{"compound": "gas-phase reaction MoCp2 + HOSiH2OSiH2OH → MoH(OSiH2OSiH2OH)Cp2", "system": "second reactant: a molecular model of a pair of neighbouring silanols; surface modeled: silica", "method": "ωB97M-V//ωB97X-D3(BJ)", "remark": "not checked against measurements; a proton relay through the neighboring OH wasn't searched, and can be far lower", "enthalpic barrier at 298 K from infinitely separated reactants along the triplet reaction path [kJ/mol]": 70.5}
{"compound": "the gas-phase reaction ZnBr2 + H2O → ZnBr(OH) + HBr", "method": "ωB97M-V", "remark": "not checked against measurements; the saddle lies below the separated products; the barrier from the reactants' complex may be much higher", "enthalpy of activation at 298 K (one step, relative to separated reactants) [kJ/mol]": 73.2, "activation Gibbs energy ΔG‡ at 298 K and 1 bar for a single step, with separated reactants as the zero of energy [kJ/mol]": 107, "activation Gibbs energy ΔG‡ at 500 K and 1 bar for a single step, with separated reactants as the zero of energy [kJ/mol]": 130, "activation Gibbs energy ΔG‡ at 700 K and 1 bar for a single step, with separated reactants as the zero of energy [kJ/mol]": 153, "single-step activation entropy from isolated reactants at T = 298 K, p = 1 bar [J/(mol K)]": -113}
{"compound": "gas-phase reaction HfCl3(OiPr) → HfHCl3 + Me2CO", "method": "ωB97M-V", "remark": "not checked against measurements; the saddle lies below the separated products", "enthalpy of activation, ΔH‡, at T = 298 K for one step [kJ/mol]": 183.9, "Gibbs free energy of activation at 298 K and 1 bar (one step) [kJ/mol]": 189, "Gibbs free energy of activation at 500 K and 1 bar (one step) [kJ/mol]": 192, "Gibbs free energy of activation at 700 K and 1 bar (one step) [kJ/mol]": 195, "Δ‡S (one step, 298 K, 1 bar) [J/(mol K)]": -18}
{"compound": "gas-phase reaction ZnCl(NEt2) → ZnHCl + EtN=CHMe", "method": "r2SCAN-D4//PBE0-D3(BJ)", "remark": "not checked against measurements", "enthalpy of activation, ΔH‡, at T = 298 K for one step [kJ/mol]": 165.2}
{"compound": "gas-phase abstraction reaction of H atoms with Zn(C2H5)2 to give Zn(CH3CH)(C2H5) and H2", "method": "PBE0-D3(BJ)//ωB97X-D3(BJ)", "remark": "the same calculation in ωB97M-V missed its lab check on activation energies", "doublet TS enthalpy relative to isolated reactants (T = 298 K) [kJ/mol]": 7.6}
{"compound": "gas-phase reaction cyclo[CH(SiH3)CHCHCHCH] → CpH + SiH2", "method": "RPBE//PBE0-D3(BJ)", "remark": "the same calculation in ωB97M-V missed its lab check on main-group barriers", "ΔH‡ at 298 K for one step [kJ/mol]": 241.9}
{"compound": "gas-phase reaction Rh(MeCp)(C2H4)2 + H2 → RhH(C2H4)2 + MeCpH", "method": "r2SCAN-D4//PBE0-D3(BJ)", "remark": "not checked against measurements; the saddle lies below the separated products; oxidative addition wasn't searched", "enthalpy of activation at 298 K (one step, relative to separated reactants) [kJ/mol]": 146.7}
{"compound": "the gas-phase reaction Rh(iPr-amd)(C2H4)2 + NH3 → Rh(NH2)(C2H4)2 + HiPr-amd", "system": "iPr-amd: N,N'-diisopropylacetamidinato", "method": "CCSD(T)//PBE0-D3(BJ)", "remark": "not checked against measurements; the saddle lies below the separated products; the barrier from the reactants' complex may be much higher", "enthalpy of activation at 298 K (one step, relative to separated reactants) [kJ/mol]": 10.5}
{"compound": "vapor-phase conversion of Co(CO)3 into CoHCl(CO)3 via HCl oxidative addition", "method": "CCSD(T)//ωB97X-D3(BJ)", "remark": "the same calculation in ωB97M-V missed its lab check on activation energies; its basis overbinds saddles with such heavy atoms, so the barrier is probably too low", "doublet TS enthalpy relative to isolated reactants (T = 298 K) [kJ/mol]": -25.4}
{"compound": "gas-phase reaction GaEt3 + H2S → GaEt2(SH) + C2H6", "method": "r2SCAN-D4//PBE0-D3(BJ)", "remark": "not checked against measurements; the barrier from the reactants' complex may be much higher", "enthalpy of activation at 298 K (one step, relative to separated reactants) [kJ/mol]": 15.9}
{"compound": "gas-phase reaction Al(CH3CH(CH2)CH3)2(acac) → Al(CH3C(O)CHC(CH2)O)(CH3CH(CH2)CH3) + CH3CH(CH3)CH3", "system": "acac: acetylacetonate", "method": "optB88-vdW//PBE0-D3(BJ)", "remark": "the same calculation in ωB97M-V missed its lab check on main-group barriers", "ΔH‡ at 298 K for one step [kJ/mol]": 204.1}
{"compound": "gas-phase abstraction Ru(cymene)(chd) + H → Ru(cyclo[C(C(CH3)2)CHCHC(CH3)CHCH])(chd) + H2", "system": "chd: 1,3-cyclohexadiene, cymene: p-cymene", "method": "r2SCAN-D4//ωB97X-D3(BJ)", "remark": "the same calculation in ωB97M-V missed its lab check on activation energies", "doublet TS enthalpy relative to isolated reactants (T = 298 K) [kJ/mol]": -14.6}